Computed values

When ZrPdP in No. 189 is calculated with DFT-r2SCAN, the formation energy is -1.14 eV/atom. When Cs₂Na(BF₄)F₂ in No. 7 is calculated with DFT-r2SCAN, the formation energy is -3.10 eV/atom. We ran r2SCAN+rVV10 on CoMoCl₅ in No. 2 and found that its formation energy is -1.15 eV/atom. When Ba3Al2Si2 in Immm is calculated with DFT-PBE, the formation energy is -0.38 eV/atom.